Task: estimate the r²SCAN result for Sr at the Al position in ordered In₀.₂₅Al₀.₇₅P (P4̄3m, no. 215) (alloy with ordered site occupancies).
Answer: QTAIM charge of the Sr atom with the defect in the 0 charge state 1.42 e and QTAIM charge of the Sr atom with the defect in the -1 charge state 1.41 e